Simulation summary

clean Mo(110) vs. amorphous SiO2 with 4.1 OH/nm², initial uptake of Mo(CO)6 after the inhibitor trimethoxy(phenyl)silane (100 Pa; a full layer wherever it stays), precursor pressure of 10 Pa
functional: transition-state theory on r²SCAN+rVV10 (no better than guessing on published processes)
remark: this method missed its lab check on sticking probabilities; first steps on ideal surfaces, not a film's selectivity; one patch of a glass that a learned potential made; the slab has a lower form; this approach missed its lab check on selectivity; uptake on Mo(110) is rough
log10 of the uptake rate on Mo(110) over that on SiO2 (150 °C): 9.9
log10 of the uptake rate on Mo(110) over that on SiO2 (250 °C): 8.8
log10 of the uptake rate on Mo(110) over that on SiO2 (350 °C): 8.1

Sc-doped layered hexagonal GaN (41.7% of cation sites, layers held flat), on a wurtzite-phase (0001) template at 0% epitaxial strain, single quasirandom Ga28Sc20N48 supercell
functional: r²SCAN+rVV10
remark: not checked against measurements
energy relative to the wurtzite film: 257.7 meV per formula unit

the reaction CH3C* + O* → CH2C* + OH* on Ru(10-11)
functional: harmonic transition-state theory on r²SCAN+rVV10//rev-vdW-DF2
remark: the same calculation in rev-vdW-DF2 missed its lab check on barriers
log10 of the forward rate constant in s⁻¹ (200 °C, per site at unit coverages): -2.4
log10 of the forward rate constant in s⁻¹ (300 °C, per site at unit coverages): 0.2
log10 of the forward rate constant in s⁻¹ (400 °C, per site at unit coverages): 2.1
log10 of the backward rate constant in s⁻¹ (300 °C, per site at unit coverages): 5.4

the gas-phase reaction GeF4(OH2) → GeF4 + H2O
functional: a collision-limit estimate on ωB97M-V//PBE0-D3(BJ)
remark: not checked against measurements
log10 of an upper bound on the high-pressure rate constant in s⁻¹ (200 °C): 12.7

reaction In(NCO)(g) + e⁻ → In⁺(g) + NCO(g) + 2e⁻
functional: ωB97M-V//ωB97X-D3(BJ)
remark: not checked against measurements
thermochemical threshold energy at 0 K: 9.90 eV

hafnon (hafnium(IV) silicate), interstitial Mo
functional: r²SCAN with HSE06 band edges
remark: a lower state may be missing; less sure for a partly filled d or f shell; the host's gap may be too narrow
transition level above valence band (+2/+1): 4.11 eV
transition level below conduction band (+2/+1): 3.13 eV
transition level above valence band (+1/0): 4.92 eV
transition level below conduction band (+1/0): 2.32 eV
transition level above valence band (0/-2): 5.58 eV
transition level below conduction band (0/-2): 1.67 eV

Pt(111) with a quarter monolayer of O
functional: r²SCAN+rVV10
remark: the program warned about an electronic state; the added element's arrangement is assumed
work function: 5.88 eV

an interstitial N2 molecule in amorphous In-Ga-Zn oxide (In:Ga:Zn = 1:4:1), at a site beside a void where it rests at charge 0 as an N2 molecule, with N bonded to no metal, and N bonded to no metal, Fermi level at the conduction band minimum, against N2 gas
functional: DFT (r2SCAN)
remark: a learned potential made the glass; not checked against measurements; without dispersion; one site in one model
formation energy (charge 0): 0.42 eV

reaction SiH2Cl2* → SiH2Cl* + Cl* on Ni/Si-terminated NiSi(111) precovered with 1.9 acac per nm², 1.54 nm² cell, acac: acetylacetonate
functional: harmonic transition-state theory on RPBE//rev-vdW-DF2
remark: the reactant is unbound in this method, so this means little
log10 of the forward rate constant in s⁻¹ (200 °C): 10.3
log10 of the forward rate constant in s⁻¹ (300 °C): 10.6
log10 of the forward rate constant in s⁻¹ (400 °C): 10.8

Ga2O3 with an amorphous structure, O atom (bonded to 3 Ga; 3.75 Å from the defect) at interstitial H (charge -1; as a hydroxyl; nearest metals Ga at 2.5 Å, Ga at 2.5 Å, Ga at 2.6 Å, Ga at 2.7 Å and Ga at 2.7 Å)
functional: LAK on r²SCAN geometries
remark: such values missed their lab check; a learned potential made the glass; metals trap two of the electrons, and in HSE06 such forms are almost never as stable as charge +1; includes a lasting rearrangement of the glass
quadrupole coupling C_Q of ¹⁷O: 5.55 MHz

amorphous Al2O3 film surface carrying 7.2 fluorine atoms per nm², reaction Al* + F* + Sn(acac)2(g) → Al(acac)* + SnF(acac)(g) at a top Al atom (originally bonded to 2 O and 2 F), periodic surface cell, 1.11 nm² in area
functional: rev-vdW-DF2//r²SCAN+rVV10
remark: not checked against measurements; one patch of a glass that a learned potential made; the surface is metastable, as it has a lower form
reaction energy of the ligand's uptake: -0.86 eV

Si-O scission by HF with HCl (aqueous, SiO2 modeled as the cluster Si(OH)3-OSi(OH)3), 3 additional explicit water molecules, 1 M preassociated etchant, associative pathway
functional: LC-ωPBE-D3(BJ)/SMD//B3LYP-D4
remark: this method missed its lab check
Gibbs energy of the reactant complex relative to the separated reactants (25 °C): 13.5 kJ/mol
Gibbs energy of the first transition state relative to the separated reactants (Si-F forms and H transfer, 25 °C): 53.5 kJ/mol
Gibbs energy of the first intermediate relative to the separated reactants (adduct, 25 °C): 29.7 kJ/mol
Gibbs energy of the second intermediate relative to the separated reactants (adduct, 25 °C): 23.2 kJ/mol
Gibbs energy of the third transition state relative to the separated reactants (Si-O breaks, 25 °C): 32.1 kJ/mol
Gibbs energy of the product complex relative to the separated reactants (25 °C): 9.2 kJ/mol